Computed values

PET-MAD-S 1.6 (machine-learned potential) run on Au6InSb (No. 25) (remark: doubtful: it relaxed to a cell whose proportions differ from the given one's by over 8%) finished: heat of formation = -0.01 eV per atom
PET-OMat-S (machine-learned potential) run on Pt2Ni2Ge3Si (No. 6) finished: heat of formation = -0.42 eV per atom
DFT (r2SCAN) run on Ni5Cu2 (No. 71) finished: heat of formation = 0.05 eV per atom
SCAN run on Ti3Co2Si3 (No. 63) (remark: doubtful: it includes the strain energy of another functional's geometry) finished: heat of formation = -0.77 eV per atom
DFT-PBEsol run on Sr2Ag2Bi2Se3S3 (No. 6) finished: heat of formation = -0.86 eV per atom
hybrid DFT (HSE06) run on RaMgAsH (No. 156) finished: heat of formation = -0.86 eV per atom
MS0 run on YZrCo2 (No. 123) (remark: doubtful: it includes the strain energy of another functional's geometry) finished: heat of formation = -0.42 eV per atom
r2SCAN+D3(BJ) run on Sn3Se5Te (No. 8) (remark: doubtful: it includes the strain energy of another functional's geometry) finished: heat of formation = -0.12 eV per atom
DFT (r2SCAN) run on Li2WF6 (No. 149) finished: heat of formation = -2.73 eV per atom
PET-OMat-S (machine-learned potential) run on Ti6CrOsRu4 (No. 71) finished: heat of formation = -0.62 eV per atom
PET-OMAD-S (machine-learned potential) run on PtPd2Se6 (No. 12) (remark: doubtful: it includes the strain energy of another functional's geometry) finished: heat of formation = -0.35 eV per atom
DFT (r2SCAN) run on H4Pb2CuO4I2 (P4mm) finished: heat of formation = -1.04 eV per atom
DFT-PBEsol run on BaSrCu2Si2 (No. 187) finished: heat of formation = -0.32 eV per atom
MACE-MPA-0 (machine-learned potential) run on ScInTe2 (R-3m) finished: heat of formation = -0.88 eV per atom
hybrid DFT (HSE06) run on Co2Ni2GeSi (No. 99) (remark: doubtful) finished: heat of formation = -0.22 eV per atom
DFT-PBEsol run on GdNiSi (No. 109) finished: heat of formation = -0.82 eV per atom
DFT (r2SCAN) run on Cs2BaCd2S4 (No. 12) finished: heat of formation = -1.40 eV per atom
DFT (r2SCAN) run on LiAg3Cd2Ge2S4Se4 (C2) finished: heat of formation = -0.53 eV per atom
HSE06+D3(BJ) run on carbon dioxide (CO2) (No. 136) finished: heat of formation = -1.31 eV per atom
WC run on Ta5Ni (Cmmm) (remark: doubtful: it includes the strain energy of another functional's geometry) finished: heat of formation = 0.00 eV per atom
N12 run on Cu2Li2MoO4 (C2/m) (remark: doubtful: it includes the strain energy of another functional's geometry) finished: heat of formation = -1.17 eV per atom
DFT-PBEsol run on HfZrSn2As2 (P4mm) finished: heat of formation = -0.55 eV per atom
PET-OMat-S (machine-learned potential) run on InAl4NP4 (No. 160) finished: heat of formation = -0.47 eV per atom
MS-PBEl run on PdAlSn (No. 160) (remark: doubtful: it includes the strain energy of another functional's geometry) finished: heat of formation = -0.34 eV per atom
DFT (r2SCAN) run on YMn2O6 (No. 162) finished: heat of formation = -2.45 eV per atom
rev-vdW-DF2 run on CuClI (No. 11) finished: heat of formation = -0.48 eV per atom
DFT (LDA) run on In5Ga3Sb8 (No. 12) (remark: doubtful: it includes the strain energy of another functional's geometry) finished: heat of formation = 0.01 eV per atom
hybrid DFT (HSE06) run on MgCd3S2Se2 (No. 42) finished: heat of formation = -0.92 eV per atom
DFT-PBEsol run on Ca2ZrSnO6 (No. 25) finished: heat of formation = -2.73 eV per atom
DFT (LDA) run on CaScAg2Ge2 (No. 164) (remark: doubtful: it includes the strain energy of another functional's geometry) finished: heat of formation = -0.54 eV per atom
TPSS run on NbVN2 (Pmm2) (remark: doubtful: it includes the strain energy of another functional's geometry) finished: heat of formation = -1.09 eV per atom
hybrid DFT (HSE06) run on Zn5S4Te (No. 82) finished: heat of formation = -0.85 eV per atom